First-principles data

[r2SCAN] AlSiC2 in P-3m1: bulk modulus = 198 GPa
[r2SCAN+U] Ca10CoCr9O38(O2) in P1: bulk modulus = 68 GPa
[HSE06] CsKSn2O3 in R-3m: net moment = 0.00 μB per atom
[HSE06] YBiOS2 in P4/nmm: calculated band gap = 1.14 eV
[r2SCAN] Zr2Si3S in Cmcm: bulk modulus = 134 GPa
[r2SCAN] Ni2AlSi3 in Pn-3m, (110) slab, spin polarization neglected: surface energy = 1.61 J/m²
[r2SCAN] Ni3Al2Si in P4/mmm: density = 6.25 g/cm³, energy above competing phases = 32 meV/atom, cohesive energy = 4.88 eV/atom, states at Fermi level = 0.32 per eV per atom
[r2SCAN+U] ordered Hf0.5Ti0.5O2 in Pmma: density = 6.31 g/cm³, energy above competing phases = 39 meV/atom [measured: Hf0.5Ti0.5O2 (Pbcn): density = 7.21 g/cm³]
[r2SCAN] CsGaOF2 in Pbcm: volume = 19.4 Å³ per atom
[the study of a defect (r2SCAN, against HSE06's band edges)] Be4Si3C5 in I-4m2, H at an interstitial site: defect's formation energy in mid-gap, under the growth that favours it = 1.47 eV
[r2SCAN] K2ReO4 in I4/mmm, (001) slab: ionization potential = 1.52 eV
[r2SCAN] L12 Pt3Ag: shear modulus = 64 GPa, Young's modulus = 176 GPa